Computed values

formula, space group, method, surface energy γ [J m⁻²]
monoclinic CsSbI4 (22-1), C2/c, r2SCAN+rVV10, 0.16